DFT results

At the HSE06 hybrid DFT level, GeCl (space group R-3m) shows an enthalpy of formation of -0.60 eV per atom. According to r2SCAN+U, ceria (CeO2) (space group Fm-3m) has an enthalpy of formation of -3.82 eV per atom. Experimentally, it has a formation enthalpy of -1088.7 kJ/mol, or -3.7612 eV/atom (cerianite, 298.15 K). According to r2SCAN meta-GGA, PdNi2 (space group Immm) has an enthalpy of formation of 0.05 eV per atom. According to DFT (PBEsol), CsCl-type GaCo has an enthalpy of formation of -0.33 eV per atom. Measurements on GaCo (Pm-3m) find a formation enthalpy of -71 kJ/mol (B2). At the HSE06 hybrid DFT level, InGa2Te3 (space group C2/m) shows an enthalpy of formation of -0.45 eV per atom. According to r2SCAN meta-GGA, CuInTeS (space group I212121) has an enthalpy of formation of -0.46 eV per atom. At the r2SCAN meta-GGA level, BeZn3O4 (space group I-42m) shows an enthalpy of formation of -1.93 eV per atom. At the optB86b-vdW level, Zn5Se4S (space group I-4) shows an enthalpy of formation of -0.71 eV per atom.